First-principles data

With r2SCAN ΔSCF on HSE06 geometries, we obtain for a Si atom (bonded to 4 O at 1.59 to 1.64 Å; 5.4 Å into the amorphous SiO2 from the interface) in a stack of SiO2 on Si(111) (remark: atoms' shifts narrowly missed their lab check; one small model of the interface; the frozen core made Si's shifts 12% too large in test molecules; includes this model's interface dipole) a Si 2p binding energy shift relative to the average inside the Si layer of 4.18 eV.

Calculations on interstitial N next to interstitial N in diamond cubic Si (Fd-3m) (charge 0, atom: Si with 2 N at 1.73 to 1.76 Å and 3 Si at 2.31 to 2.48 Å, 1.7 Å from the defect) with r2SCAN ΔSCF (remark: such values missed their lab check; one k-point can split like atoms by about 0.3 eV; the frozen core may make Si's shifts 10 to 20% too large; r2SCAN's shift here is within 25% of that measured for like bonds) yield an EB(Si 2p) − EB(Si 2p, perfect crystal) of 0.92 eV, an initial-state contribution to the Si 2p core-level shift relative to the perfect crystal of 0.46 eV and a ΔEB(Si 2p) due to final-state effects (vs. the pristine host) of 0.46 eV.